Computed values

r²SCAN molecular dynamics predicts that the recoil ejection of GeF from the surface of fluorinated rutile GeO2(110), with 5.6 terminal F and 5.6 bridging F per nm² (GeF with its bridging ligands kicked collectively along the outward normal, 4 Ge–O + 1 Ge–F + 1 F–Ge bonds to the surface, Ge depth 1.96 Å below the top atom, cell area 1.07 nm², 0 K) (remark: not checked against measurements) has an estimated asymptotic outward kinetic energy of GeF$_2$ for an initial recoil energy of 18 eV of 2.16 eV and an estimated asymptotic outward kinetic energy of GeF$_2$ for an initial recoil energy of 18.85 eV of 4.21 eV.